DFT results

## MgO (Fm-3m), Os on Mg's site, in its lowest form at each charge
hybrid DFT (HSE06) results
remark: the supercell may bias an open shell's anisotropy; not checked against measurements
thermodynamic transition level ε(+2/+1) relative to the valence band maximum at a hydrostatic volumetric strain of -1.5%: 2.460 eV
thermodynamic transition level ε(+2/+1) relative to the valence band maximum at a hydrostatic volumetric strain of +1.5%: 2.549 eV
thermodynamic transition level +2/+1 above the valence band edge for -2% biaxial strain on (001), in the most stable defect orientation: 2.369 eV
thermodynamic transition level +2/+1 above the valence band edge for +2% biaxial strain on (001), in the most stable defect orientation: 2.580 eV
ε(+2/+1) − E$_{VBM}$ for the lowest-energy orientation under [110] uniaxial stress at -1% strain: 2.449 eV
ε(+2/+1) − E$_{VBM}$ for the lowest-energy orientation under [110] uniaxial stress at +1% strain: 2.481 eV

## diamond cubic Si (Fd-3m), C on Si's site next to interstitial H, in its lowest form at each charge
hybrid DFT (HSE06) results
thermodynamic transition level ε(0/-1) relative to the valence band maximum at a hydrostatic volumetric strain of -1.5%: 1.072 eV
thermodynamic transition level ε(0/-1) relative to the valence band maximum at a hydrostatic volumetric strain of +1.5%: 1.107 eV
ε(0/-1) − E$_{VBM}$ for the lowest-energy orientation under [110] uniaxial stress at -1% strain: 0.992 eV
ε(0/-1) − E$_{VBM}$ for the lowest-energy orientation under [110] uniaxial stress at +1% strain: 1.038 eV

## β-Ga$_{2}$O$_{3}$ (C2/m, no. 12), nitrogen replacing oxygen (N$_{\mathrm{O}}$), charge-state-specific ground-state geometry
hybrid DFT (HSE06) results
remark: the supercell may bias an open shell's anisotropy; not checked against measurements
thermodynamic transition level ε(+1/0) relative to the valence band maximum at a hydrostatic volumetric strain of -1.5%: 1.609 eV
thermodynamic transition level ε(+1/0) relative to the valence band maximum at a hydrostatic volumetric strain of +1.5%: 1.651 eV
(+1/0) charge transition level above the VBM at -2% biaxial strain in the (001) plane: 1.343 eV
(+1/0) charge transition level above the VBM at +2% biaxial strain in the (001) plane: 1.782 eV
defect level E(+1/0) − E$_{v}$, uniaxially stressed along [100] to -1% strain: 1.541 eV
defect level E(+1/0) − E$_{v}$, uniaxially stressed along [100] to +1% strain: 1.715 eV

## low quartz (SiO$_{2}$), interstitial carbon (C$_{\mathrm{i}}$), charge-state-specific ground-state geometry
hybrid DFT (HSE06) results
remark: the supercell may bias an open shell's anisotropy; not checked against measurements
thermodynamic transition level ε(-1/-2) relative to the valence band maximum at a hydrostatic volumetric strain of -1.5%: 6.880 eV
thermodynamic transition level ε(-1/-2) relative to the valence band maximum at a hydrostatic volumetric strain of +1.5%: 6.879 eV
(-1/-2) charge transition level above the VBM at -2% biaxial strain in the (001) plane: 6.912 eV
(-1/-2) charge transition level above the VBM at +2% biaxial strain in the (001) plane: 6.837 eV
ε(-1/-2) − E$_{VBM}$ for the lowest-energy orientation under [100] uniaxial stress at -1% strain: 6.891 eV
ε(-1/-2) − E$_{VBM}$ for the lowest-energy orientation under [100] uniaxial stress at +1% strain: 6.853 eV

## hexagonal GaN, platinum replacing gallium (Pt$_{\mathrm{Ga}}$), charge-state-specific ground-state geometry
hybrid DFT (HSE06) results
remark: not checked against measurements
thermodynamic transition level ε(+1/0) relative to the valence band maximum at a hydrostatic volumetric strain of -1.5%: 1.043 eV
thermodynamic transition level ε(+1/0) relative to the valence band maximum at a hydrostatic volumetric strain of +1.5%: 1.018 eV
(+1/0) charge transition level above the VBM at -2% biaxial strain in the (001) plane: 0.958 eV
(+1/0) charge transition level above the VBM at +2% biaxial strain in the (001) plane: 1.092 eV
ε(+1/0) − E$_{VBM}$ for the lowest-energy orientation under [100] uniaxial stress at -1% strain: 0.974 eV
ε(+1/0) − E$_{VBM}$ for the lowest-energy orientation under [100] uniaxial stress at +1% strain: 1.042 eV

## HfO2 (Pca21), interstitial H next to interstitial O, in its lowest form at each charge
hybrid DFT (HSE06) results
remark: not checked against measurements
thermodynamic transition level ε(+1/-1) relative to the valence band maximum at a hydrostatic volumetric strain of -1.5%: 2.000 eV
thermodynamic transition level ε(+1/-1) relative to the valence band maximum at a hydrostatic volumetric strain of +1.5%: 1.981 eV
(+1/-1) charge transition level above the VBM at -2% biaxial strain in the (001) plane: 1.966 eV
(+1/-1) charge transition level above the VBM at +2% biaxial strain in the (001) plane: 1.954 eV
defect level E(+1/-1) − E$_{v}$, uniaxially stressed along [100] to -1% strain: 1.975 eV
defect level E(+1/-1) − E$_{v}$, uniaxially stressed along [100] to +1% strain: 1.996 eV

## indium gallium zinc oxide InGaZnO$_{4}$ (P2/m, no. 10), platinum replacing gallium (Pt$_{\mathrm{Ga}}$), cation-ordered phase, lowest-total-energy configuration at each defect charge
hybrid DFT (HSE06) results
remark: the supercell may bias an open shell's anisotropy; not checked against measurements
thermodynamic transition level ε(+1/0) relative to the valence band maximum at a hydrostatic volumetric strain of -1.5%: 1.328 eV
thermodynamic transition level ε(+1/0) relative to the valence band maximum at a hydrostatic volumetric strain of +1.5%: 1.366 eV
(+1/0) charge transition level above the VBM at -2% biaxial strain in the (001) plane: 1.523 eV
(+1/0) charge transition level above the VBM at +2% biaxial strain in the (001) plane: 1.219 eV
defect level E(+1/0) − E$_{v}$, uniaxially stressed along [100] to -1% strain: 1.373 eV
defect level E(+1/0) − E$_{v}$, uniaxially stressed along [100] to +1% strain: 1.326 eV

## hafnon (HfSiO$_{4}$), fluorine–vacancy complex (F$_{\mathrm{O}}$–V$_{\mathrm{O}}$), charge-state-specific ground-state geometry
hybrid DFT (HSE06) results
remark: not checked against measurements
thermodynamic transition level ε(+3/+1) relative to the valence band maximum at a hydrostatic volumetric strain of -1.5%: 3.176 eV
thermodynamic transition level ε(+3/+1) relative to the valence band maximum at a hydrostatic volumetric strain of +1.5%: 3.351 eV
(+3/+1) charge transition level above the VBM at -2% biaxial strain in the (001) plane: 3.114 eV
(+3/+1) charge transition level above the VBM at +2% biaxial strain in the (001) plane: 3.389 eV
ε(+3/+1) − E$_{VBM}$ for the lowest-energy orientation under [100] uniaxial stress at -1% strain: 3.232 eV
ε(+3/+1) − E$_{VBM}$ for the lowest-energy orientation under [100] uniaxial stress at +1% strain: 3.304 eV

## 4H-SiC (P63mc), Cl on C's site next to interstitial H, in its lowest form at each charge
hybrid DFT (HSE06) results
remark: its two charges lie on unlike sites or axes; not checked against measurements
thermodynamic transition level ε(+1/0) relative to the valence band maximum at a hydrostatic volumetric strain of -1.5%: 2.577 eV
thermodynamic transition level ε(+1/0) relative to the valence band maximum at a hydrostatic volumetric strain of +1.5%: 2.547 eV
(+1/0) charge transition level above the VBM at -2% biaxial strain in the (001) plane: 2.542 eV
(+1/0) charge transition level above the VBM at +2% biaxial strain in the (001) plane: 2.397 eV
ε(+1/0) − E$_{VBM}$ for the lowest-energy orientation under [100] uniaxial stress at -1% strain: 2.483 eV
ε(+1/0) − E$_{VBM}$ for the lowest-energy orientation under [100] uniaxial stress at +1% strain: 2.500 eV

## beta-Si3N4 (P63/m), Re on Si's site, in its lowest form at each charge
hybrid DFT (HSE06) results
remark: the supercell may bias an open shell's anisotropy; not checked against measurements
thermodynamic transition level ε(0/-1) relative to the valence band maximum at a hydrostatic volumetric strain of -1.5%: 3.489 eV
thermodynamic transition level ε(0/-1) relative to the valence band maximum at a hydrostatic volumetric strain of +1.5%: 3.456 eV
(0/-1) charge transition level above the VBM at -2% biaxial strain in the (001) plane: 3.522 eV
(0/-1) charge transition level above the VBM at +2% biaxial strain in the (001) plane: 3.415 eV
ε(0/-1) − E$_{VBM}$ for the lowest-energy orientation under [100] uniaxial stress at -1% strain: 3.498 eV
ε(0/-1) − E$_{VBM}$ for the lowest-energy orientation under [100] uniaxial stress at +1% strain: 3.446 eV

## CuAu-I ordered GaInAs$_{2}$, copper replacing gallium (Cu$_{\mathrm{Ga}}$), atomically ordered alloy, global-minimum geometry for each charge state q
hybrid DFT (HSE06) results
remark: not checked against measurements
thermodynamic transition level ε(-1/-2) relative to the valence band maximum at a hydrostatic volumetric strain of -1.5%: 0.476 eV
thermodynamic transition level ε(-1/-2) relative to the valence band maximum at a hydrostatic volumetric strain of +1.5%: 0.459 eV
(-1/-2) charge transition level above the VBM at -2% biaxial strain in the (001) plane: 0.294 eV
(-1/-2) charge transition level relative to the valence band maximum, -1% strain from uniaxial stress along [100] (tetragonal cell): 0.389 eV
(-1/-2) charge transition level relative to the valence band maximum, +1% strain from uniaxial stress along [100] (tetragonal cell): 0.468 eV

## BN (F$\bar{4}$3m, no. 216), carbon–vacancy complex (C$_{\mathrm{N}}$–V$_{\mathrm{B}}$), charge-state-specific ground-state geometry
hybrid DFT (HSE06) results
remark: not checked against measurements
thermodynamic transition level ε(-1/-2) relative to the valence band maximum at a hydrostatic volumetric strain of -1.5%: 2.743 eV
thermodynamic transition level ε(-1/-2) relative to the valence band maximum at a hydrostatic volumetric strain of +1.5%: 2.692 eV
thermodynamic transition level -1/-2 above the valence band edge for +2% biaxial strain on (001), in the most stable defect orientation: 2.555 eV
ε(-1/-2) − E$_{VBM}$ for the lowest-energy orientation under [110] uniaxial stress at -1% strain: 2.660 eV
ε(-1/-2) − E$_{VBM}$ for the lowest-energy orientation under [110] uniaxial stress at +1% strain: 2.679 eV

## rutile SnO$_{2}$ (P4$_{2}$/mnm, no. 136), titanium replacing tin (Ti$_{\mathrm{Sn}}$), charge-state-specific ground-state geometry
hybrid DFT (HSE06) results
remark: the supercell may bias an open shell's anisotropy; not checked against measurements
thermodynamic transition level ε(+1/0) relative to the valence band maximum at a hydrostatic volumetric strain of -1.5%: 0.239 eV
thermodynamic transition level ε(+1/0) relative to the valence band maximum at a hydrostatic volumetric strain of +1.5%: 0.302 eV
(+1/0) charge transition level above the VBM at -2% biaxial strain in the (001) plane: 0.244 eV
(+1/0) charge transition level above the VBM at +2% biaxial strain in the (001) plane: 0.307 eV
defect level E(+1/0) − E$_{v}$, uniaxially stressed along [100] to -1% strain: 0.270 eV
defect level E(+1/0) − E$_{v}$, uniaxially stressed along [100] to +1% strain: 0.276 eV

## m-ZrO$_{2}$, chlorine–vacancy complex (Cl$_{\mathrm{O}}$–V$_{\mathrm{O}}$), charge-state-specific ground-state geometry
hybrid DFT (HSE06) results
remark: the supercell may bias an open shell's anisotropy; its two charges lie on unlike sites or axes; not checked against measurements
thermodynamic transition level ε(+2/+1) relative to the valence band maximum at a hydrostatic volumetric strain of -1.5%: 4.265 eV
thermodynamic transition level ε(+2/+1) relative to the valence band maximum at a hydrostatic volumetric strain of +1.5%: 4.058 eV
(+2/+1) charge transition level above the VBM at +2% biaxial strain in the (001) plane: 4.343 eV
defect level E(+2/+1) − E$_{v}$, uniaxially stressed along [100] to -1% strain: 4.228 eV
defect level E(+2/+1) − E$_{v}$, uniaxially stressed along [100] to +1% strain: 4.056 eV

## wurtzite AlN (P6$_{3}$mc, no. 186), titanium–hydrogen complex (Ti$_{\mathrm{Al}}$–H$_{\mathrm{i}}$), charge-state-specific ground-state geometry
hybrid DFT (HSE06) results
remark: the pair may not be bound; not checked against measurements
thermodynamic transition level ε(+2/0) relative to the valence band maximum at a hydrostatic volumetric strain of -1.5%: 2.262 eV
thermodynamic transition level ε(+2/0) relative to the valence band maximum at a hydrostatic volumetric strain of +1.5%: 2.268 eV
(+2/0) charge transition level above the VBM at -2% biaxial strain in the (001) plane: 2.407 eV
(+2/0) charge transition level above the VBM at +2% biaxial strain in the (001) plane: 2.121 eV
ε(+2/0) − E$_{VBM}$ for the lowest-energy orientation under [100] uniaxial stress at -1% strain: 2.301 eV
ε(+2/0) − E$_{VBM}$ for the lowest-energy orientation under [100] uniaxial stress at +1% strain: 2.249 eV

## cubic diamond (C), niobium substitutional (Nb$_{\mathrm{C}}$), charge-state-specific ground-state geometry
hybrid DFT (HSE06) results
thermodynamic transition level ε(+1/0) relative to the valence band maximum at a hydrostatic volumetric strain of -1.5%: 2.520 eV
thermodynamic transition level ε(+1/0) relative to the valence band maximum at a hydrostatic volumetric strain of +1.5%: 2.455 eV
thermodynamic transition level +1/0 above the valence band edge for -2% biaxial strain on (001), in the most stable defect orientation: 2.204 eV
thermodynamic transition level +1/0 above the valence band edge for +2% biaxial strain on (001), in the most stable defect orientation: 2.043 eV
ε(+1/0) − E$_{VBM}$ for the lowest-energy orientation under [110] uniaxial stress at -1% strain: 2.492 eV
ε(+1/0) − E$_{VBM}$ for the lowest-energy orientation under [110] uniaxial stress at +1% strain: 2.491 eV

## zinc-blende SiGe, nitrogen replacing silicon (N$_{\mathrm{Si}}$), atomically ordered alloy, global-minimum geometry for each charge state q
hybrid DFT (HSE06) results
remark: the same atoms are lower as another defect; not checked against measurements
thermodynamic transition level ε(0/-1) relative to the valence band maximum at a hydrostatic volumetric strain of -1.5%: 0.835 eV
thermodynamic transition level ε(0/-1) relative to the valence band maximum at a hydrostatic volumetric strain of +1.5%: 0.784 eV
thermodynamic transition level 0/-1 above the valence band edge for -2% biaxial strain on (001), in the most stable defect orientation: 0.738 eV
thermodynamic transition level 0/-1 above the valence band edge for +2% biaxial strain on (001), in the most stable defect orientation: 0.579 eV
ε(0/-1) − E$_{VBM}$ for the lowest-energy orientation under [110] uniaxial stress at -1% strain: 0.683 eV
ε(0/-1) − E$_{VBM}$ for the lowest-energy orientation under [110] uniaxial stress at +1% strain: 0.687 eV

## wurtzite ZnO, ruthenium replacing zinc (Ru$_{\mathrm{Zn}}$), charge-state-specific ground-state geometry
hybrid DFT (HSE06) results
remark: not checked against measurements
thermodynamic transition level ε(+1/0) relative to the valence band maximum at a hydrostatic volumetric strain of -1.5%: 2.207 eV
thermodynamic transition level ε(+1/0) relative to the valence band maximum at a hydrostatic volumetric strain of +1.5%: 2.247 eV
(+1/0) charge transition level above the VBM at +2% biaxial strain in the (001) plane: 2.268 eV
ε(+1/0) − E$_{VBM}$ for the lowest-energy orientation under [100] uniaxial stress at -1% strain: 2.195 eV
ε(+1/0) − E$_{VBM}$ for the lowest-energy orientation under [100] uniaxial stress at +1% strain: 2.202 eV

## hexagonal La$_{2}$O$_{3}$, lanthanum–oxygen divacancy (V$_{\mathrm{La}}$–V$_{\mathrm{O}}$), charge-state-specific ground-state geometry
hybrid DFT (HSE06) results
remark: the supercell may bias an open shell's anisotropy; not checked against measurements
thermodynamic transition level ε(-1/-2) relative to the valence band maximum at a hydrostatic volumetric strain of -1.5%: 4.415 eV
thermodynamic transition level ε(-1/-2) relative to the valence band maximum at a hydrostatic volumetric strain of +1.5%: 4.431 eV
(-1/-2) charge transition level above the VBM at -2% biaxial strain in the (001) plane: 4.436 eV
(-1/-2) charge transition level above the VBM at +2% biaxial strain in the (001) plane: 4.338 eV
ε(-1/-2) − E$_{VBM}$ for the lowest-energy orientation under [100] uniaxial stress at -1% strain: 4.385 eV
ε(-1/-2) − E$_{VBM}$ for the lowest-energy orientation under [100] uniaxial stress at +1% strain: 4.400 eV

## zinc-blende InP (F$\bar{4}$3m, no. 216), copper replacing indium (Cu$_{\mathrm{In}}$), charge-state-specific ground-state geometry
hybrid DFT (HSE06) results
thermodynamic transition level ε(0/-1) relative to the valence band maximum at a hydrostatic volumetric strain of -1.5%: 0.200 eV
thermodynamic transition level ε(0/-1) relative to the valence band maximum at a hydrostatic volumetric strain of +1.5%: 0.203 eV
thermodynamic transition level 0/-1 above the valence band edge for -2% biaxial strain on (001), in the most stable defect orientation: 0.198 eV
thermodynamic transition level 0/-1 above the valence band edge for +2% biaxial strain on (001), in the most stable defect orientation: 0.033 eV
ε(0/-1) − E$_{VBM}$ for the lowest-energy orientation under [110] uniaxial stress at -1% strain: 0.140 eV
ε(0/-1) − E$_{VBM}$ for the lowest-energy orientation under [110] uniaxial stress at +1% strain: 0.185 eV

## hafnium zirconium oxide HfZrO$_{4}$ (Pc, no. 7), tungsten–hydrogen complex (W$_{\mathrm{Hf}}$–H$_{\mathrm{i}}$), atomically ordered alloy, global-minimum geometry for each charge state q
hybrid DFT (HSE06) results
remark: the supercell may bias an open shell's anisotropy; not checked against measurements
thermodynamic transition level ε(0/-1) relative to the valence band maximum at a hydrostatic volumetric strain of -1.5%: 4.259 eV
thermodynamic transition level ε(0/-1) relative to the valence band maximum at a hydrostatic volumetric strain of +1.5%: 4.053 eV
(0/-1) charge transition level above the VBM at -2% biaxial strain in the (001) plane: 4.090 eV
(0/-1) charge transition level above the VBM at +2% biaxial strain in the (001) plane: 4.129 eV
defect level E(0/-1) − E$_{v}$, uniaxially stressed along [100] to -1% strain: 4.134 eV
defect level E(0/-1) − E$_{v}$, uniaxially stressed along [100] to +1% strain: 4.175 eV

## zinc-blende GaAs (F-43m), vacancy of As next to a vacancy of Ga, in its lowest form at each charge
hybrid DFT (HSE06) results
thermodynamic transition level ε(0/-2) relative to the valence band maximum at a hydrostatic volumetric strain of -1.5%: 0.687 eV
thermodynamic transition level ε(0/-2) relative to the valence band maximum at a hydrostatic volumetric strain of +1.5%: 0.860 eV
thermodynamic transition level 0/-2 above the valence band edge for -2% biaxial strain on (001), in the most stable defect orientation: 0.489 eV
thermodynamic transition level 0/-2 above the valence band edge for +2% biaxial strain on (001), in the most stable defect orientation: 0.734 eV
ε(0/-2) − E$_{VBM}$ for the lowest-energy orientation under [110] uniaxial stress at -1% strain: 0.647 eV
ε(0/-2) − E$_{VBM}$ for the lowest-energy orientation under [110] uniaxial stress at +1% strain: 0.770 eV

## alpha-Al$_{2}$O$_{3}$, nickel replacing aluminum (Ni$_{\mathrm{Al}}$), charge-state-specific ground-state geometry
hybrid DFT (HSE06) results
remark: the supercell may bias an open shell's anisotropy; not checked against measurements
thermodynamic transition level ε(0/-1) relative to the valence band maximum at a hydrostatic volumetric strain of -1.5%: 2.287 eV
thermodynamic transition level ε(0/-1) relative to the valence band maximum at a hydrostatic volumetric strain of +1.5%: 2.121 eV
(0/-1) charge transition level above the VBM at -2% biaxial strain in the (001) plane: 2.326 eV
(0/-1) charge transition level above the VBM at +2% biaxial strain in the (001) plane: 1.867 eV
ε(0/-1) − E$_{VBM}$ for the lowest-energy orientation under [100] uniaxial stress at -1% strain: 2.250 eV
ε(0/-1) − E$_{VBM}$ for the lowest-energy orientation under [100] uniaxial stress at +1% strain: 2.173 eV

## Si$_{2}$N$_{2}$O (Cmc2$_{1}$, no. 36), tin replacing silicon (Sn$_{\mathrm{Si}}$), charge-state-specific ground-state geometry
hybrid DFT (HSE06) results
remark: a doubtful state; not checked against measurements
thermodynamic transition level ε(0/-2) relative to the valence band maximum at a hydrostatic volumetric strain of -1.5%: 4.810 eV
thermodynamic transition level ε(0/-2) relative to the valence band maximum at a hydrostatic volumetric strain of +1.5%: 4.730 eV
(0/-2) charge transition level above the VBM at -2% biaxial strain in the (001) plane: 4.895 eV
(0/-2) charge transition level above the VBM at +2% biaxial strain in the (001) plane: 4.748 eV
defect level E(0/-2) − E$_{v}$, uniaxially stressed along [100] to -1% strain: 4.776 eV
defect level E(0/-2) − E$_{v}$, uniaxially stressed along [100] to +1% strain: 4.744 eV